Calculated properties

revTPSS predicts that SbF3 (Ama2) has a formation energy from the elements of -2.28 eV atom⁻¹. Measurements on it find a formation enthalpy of -216.6 kcal/mol (298 K).